Simulation summary

| compound | symmetry | functional | result |
|---|---|---|---|
| CsTl3Br8 | P-3m1 | r2SCAN+rVV10 | first-neighbor distance r(Tl–Br) 2.56 angstrom; first-neighbor distance r(Cs–Br) 3.65 angstrom |
| Ag2ZnAl | P4/mmm | r²SCAN | first-neighbor distance r(Ag–Al) 2.73 angstrom; first-neighbor distance r(Ag–Zn) 2.73 angstrom |
| K2NbF7 | P21/c | r²SCAN | first-neighbor distance r(Nb–F) 1.94 angstrom; first-neighbor distance r(K–F) 2.63 angstrom |
| Cs3HfF7 | Cm | r²SCAN | first-neighbor distance r(Hf–F) 2.03 angstrom; first-neighbor distance r(Cs–F) 2.86 angstrom |
| CsBrF2 | R-3m | r²SCAN | first-neighbor distance r(Br–F) 1.97 angstrom; first-neighbor distance r(Cs–F) 3.02 angstrom |
| Mn2CrTe4 | Imma | r2SCAN+rVV10 | first-neighbor distance r(Mn–Te) 2.77 angstrom; first-neighbor distance r(Cr–Te) 2.79 angstrom |
| SrCa2Sn4 | C2/c | r²SCAN | smallest tin–tin separation d_min 2.92 angstrom; first-neighbor distance r(Ca–Sn) 3.21 angstrom; first-neighbor distance r(Sr–Sn) 3.41 angstrom |
| K2Ge3As3 | Pnnm | r2SCAN+rVV10 | first-neighbor distance r(Ge–As) 2.43 angstrom; first-neighbor distance r(K–As) 3.31 angstrom |